tetragonal Ag2AlSbTe4 (space group No. 82) by r2SCAN and r2SCAN+rVV10 (remark: signs depend on the cell's orientation) → ions' part of the Pockels coefficient (r63) -0.82 pm/V, ions' part of the Pockels coefficient (r13) 0.11 pm/V, ions' part of the Pockels coefficient (r51) 0.36 pm/V, ions' part of the Pockels coefficient (r41) -3.06 pm/V
trigonal MgZn2As2 (space group No. 164), mobile electrons by r2SCAN+SOC (remark: The undoped crystal's own electrons and holes change the coefficient by 10 μV/K or more up to 10¹⁸ per cm³ at 600 K and up to 10¹⁹ at 900 K, and the second set's often at heavier doping and lower temperature too. Those values hang on the gap, and on giving electrons and holes the same relaxation time. r2SCAN usually makes a gap too narrow. HSE06 gives these bands a gap of 0.58 eV) → highest power factor over relaxation time (300 K) 12 ×10¹⁰ W/(m K² s), highest power factor over relaxation time (600 K) 34 ×10¹⁰ W/(m K² s), highest power factor over relaxation time (900 K) 68 ×10¹⁰ W/(m K² s)
tetragonal BaAuTeF (space group No. 129), mobile electrons by r2SCAN+SOC (remark: The undoped crystal's own electrons and holes change the coefficient by 10 μV/K or more up to 10¹⁸ per cm³ at 900 K, and the second set's often at heavier doping and lower temperature too. Those values hang on the gap, and on giving electrons and holes the same relaxation time. r2SCAN usually makes a gap too narrow. HSE06 gives these bands a gap of 1.33 eV) → Seebeck coefficient at 300 K (doping 1e+18 per cm³) -438 μV/K, Seebeck coefficient at 300 K (doping 1e+19 per cm³) -245 μV/K, Seebeck coefficient at 300 K (doping 1e+20 per cm³) -87 μV/K
Sc2GaVO6 (space group R3) by r2SCAN+U → mean on site force constant (Sc) 248 N/m, mean on site force constant (Ga) 243 N/m, mean on site force constant (V) 308 N/m, mean on site force constant (O) 197 N/m
orthorhombic Mg2ZnO3 (space group No. 36) by r2SCAN meta-GGA → mean on site force constant (Mg) 219 N/m, mean on site force constant (Zn) 177 N/m, mean on site force constant (O) 211 N/m
trigonal SrNi2F6 (space group No. 162) by r2SCAN+U and HSE06 → strongest infrared line 368 cm-1, strongest infrared line's intensity 1065 km/mol, total infrared intensity 1807 km/mol, highest polar longitudinal frequency 502 cm-1
rhombohedral TlSmSe2 (space group No. 166), T/K = 300 by r2SCAN+rVV10 → lattice thermal conductivity (a) 1.7 W/(m K), lattice thermal conductivity (b) 1.7 W/(m K), lattice thermal conductivity (c) 1.3 W/(m K)
monoclinic Mg6Se5S (space group No. 12), mobile holes (h⁺) by HSE06+SOC → Seebeck coefficient at 300 K (doping 1e+18 per cm³) 549 μV/K, Seebeck coefficient at 300 K (doping 1e+19 per cm³) 355 μV/K, Seebeck coefficient at 300 K (doping 1e+20 per cm³) 181 μV/K, Seebeck coefficient at 300 K (doping 1e+21 per cm³) 68 μV/K
Cu2CdGeTe2Se2 (space group C2), holes by HSE06+SOC → Seebeck coefficient at 300 K (doping 1e+18 per cm³) 411 μV/K, Seebeck coefficient at 300 K (doping 1e+19 per cm³) 226 μV/K, Seebeck coefficient at 300 K (doping 1e+20 per cm³) 95 μV/K, Seebeck coefficient at 300 K (doping 1e+21 per cm³) 38 μV/K
Mo3S4 (space group R-3) by r2SCAN meta-GGA → superconducting temperature at other mu star (0.10) 19 K, superconducting temperature at other mu star (0.16) 14 K
CoSO4 (space group Cmcm), at 300 K by r2SCAN+U → frequency below which heat is carried (50%) 88 cm-1, frequency below which heat is carried (90%) 200 cm-1
CuGaTe2 (space group R3m), holes by r2SCAN+SOC (remark: The undoped crystal's own electrons and holes change the coefficient by 10 μV/K or more up to 10²⁰ per cm³ at 300 K, up to 10²¹ at 600 K and up to 10²¹ at 900 K, and the second set's often at heavier doping and lower temperature too. Those values, of which some even have their sign reversed, hang on the overlap, and on giving electrons and holes the same relaxation time. r2SCAN can close a real gap. HSE06 gives these bands no gap) → Seebeck coefficient at 900 K (doping 1e+18 per cm³) -52 μV/K, Seebeck coefficient at 900 K (doping 1e+19 per cm³) -51 μV/K, Seebeck coefficient at 900 K (doping 1e+20 per cm³) -43 μV/K, Seebeck coefficient at 900 K (doping 1e+21 per cm³) 41 μV/K
tetragonal BaSe3 (space group No. 113) by r2SCAN+rVV10 → rms displacement along one axis at 0 K (Ba) 0.042 Å, rms displacement along one axis at 0 K (Se) 0.046 Å
rhombohedral MnSnO3 (space group No. 161) by r2SCAN+U → rms displacement along one axis at 0 K (Mn) 0.043 Å, rms displacement along one axis at 0 K (Sn) 0.030 Å, rms displacement along one axis at 0 K (O) 0.055 Å
tetragonal NbSiO4 (space group No. 141) by r2SCAN and HSE06 → strongest infrared line 887 cm-1, strongest infrared line's intensity 1991 km/mol, total infrared intensity 5659 km/mol, highest polar longitudinal frequency 1140 cm-1
tetragonal SrMgSF2 (space group No. 99) by r2SCAN meta-GGA (remark: without LO-TO splitting) → highest zone-center phonon 386 cm-1
orthorhombic Zn2SnSiN4 (space group No. 31), T/K = 300 by r2SCAN meta-GGA → lattice thermal conductivity (a) 40 W/(m K), lattice thermal conductivity (b) 32 W/(m K), lattice thermal conductivity (c) 41 W/(m K)
tetragonal Cu3PS4 (space group No. 121), mobile holes (h⁺) by r2SCAN+SOC (remark: The undoped crystal's own electrons and holes change the coefficient by 10 μV/K or more up to 10¹⁸ per cm³ at 900 K, and the second set's often at heavier doping and lower temperature too. Those values hang on the gap, and on giving electrons and holes the same relaxation time. r2SCAN usually makes a gap too narrow. HSE06 gives these bands a gap of 2.11 eV) → Seebeck coefficient at 900 K (doping 1e+18 per cm³) 763 μV/K, Seebeck coefficient at 900 K (doping 1e+19 per cm³) 626 μV/K, Seebeck coefficient at 900 K (doping 1e+20 per cm³) 428 μV/K, Seebeck coefficient at 900 K (doping 1e+21 per cm³) 232 μV/K
HoSF (space group P4/nmm) by r2SCAN meta-GGA → rms displacement at 298 K (Ho, c) 0.073 Å, rms displacement at 298 K (Ho, perpendicular to c) 0.066 Å, rms displacement at 298 K (S, c) 0.073 Å, rms displacement at 298 K (S, perpendicular to c) 0.071 Å, rms displacement at 298 K (F, c) 0.082 Å, rms displacement at 298 K (F, perpendicular to c) 0.088 Å
beta-ZrNI by HSE06+SOC → undoped conductivity over relaxation time (600 K) 0.00025 ×10¹⁸ per Ω m s, undoped conductivity over relaxation time (900 K) 0.013 ×10¹⁸ per Ω m s
orthorhombic Sr2BiGaS5 (space group No. 36), T/K = 600 by r2SCAN+rVV10 → median free path (heat carriers) 9.6 nm, median speed (heat carriers) 2.0 km/s, median lifetime (heat carriers) 4.9 ps
trigonal Cd2Os(CN)6 (space group No. 162) by r2SCAN meta-GGA → highest polar longitudinal frequency 2111 cm-1
tetragonal VO(PO4) (space group No. 85), mobile holes (h⁺) by r2SCAN+SOC (remark: The holes are so heavy that they may hop rather than move in bands, which the calculation assumes) → highest power factor over relaxation time (300 K) 23 ×10¹⁰ W/(m K² s), highest power factor over relaxation time (600 K) 28 ×10¹⁰ W/(m K² s), highest power factor over relaxation time (900 K) 29 ×10¹⁰ W/(m K² s)
trigonal Mg2Al2Se3S2 (space group No. 164) by r2SCAN+rVV10 and r2SCAN → mean longitudinal polar phonon 42 meV
monoclinic ZnNiGaO4 (space group No. 15), T/K = 600 by r2SCAN+U → cubic forces at classical thermal displacements percent of harmonic 22, four phonon percent of heat carrying phonons scattering 7, tunnelling percent of conductivity 6
trigonal V5S6 (space group No. 163) by r2SCAN meta-GGA → rms displacement along one axis at 0 K (V) 0.043 Å, rms displacement along one axis at 0 K (S) 0.046 Å
orthorhombic Y2HfO5 (space group No. 62) by r2SCAN meta-GGA → electron Frohlich coupling 2.59, electron polaron binding 180 meV, electron polaron mass 1.3 m_e, mean longitudinal polar phonon 67 meV
Ca4SbAsO (space group I4mm) by r2SCAN meta-GGA → rms displacement at 298 K (Ca, c) 0.104 Å, rms displacement at 298 K (Ca, perpendicular to c) 0.103 Å, rms displacement at 298 K (Sb, c) 0.082 Å, rms displacement at 298 K (Sb, perpendicular to c) 0.090 Å, rms displacement at 298 K (As, c) 0.087 Å, rms displacement at 298 K (As, perpendicular to c) 0.096 Å
monoclinic Ba2MoO3F4 (space group No. 9) by r2SCAN meta-GGA → strongest Raman line 928 cm-1, strongest Raman line percent of area 16, strongest Raman line efficiency 190 ×10⁻⁹ per cm per sr, total Raman efficiency 1200 ×10⁻⁹ per cm per sr, mean electronic permittivity 3.10
monoclinic Ag3PO4 (space group No. 15) by r2SCAN meta-GGA → energy above hull 0.0 meV/atom, cohesive energy 4.15 eV/atom, density 6.28 g/cm³ [observed: Ag3PO4 (cubic, P-43n): density 6.37 g/cm³ (298 K)]
tetragonal BiMnIrO6 (space group No. 102) by r2SCAN+U (remark: may be too low, without LO-TO splitting) → highest phonon frequency 664 cm-1
trigonal Ag3Co(CN)6 (space group No. 162) by r2SCAN meta-GGA → mean phonon frequency (Ag) 94 cm-1, mean phonon frequency (Co) 357 cm-1, mean phonon frequency (C) 742 cm-1, mean phonon frequency (N) 556 cm-1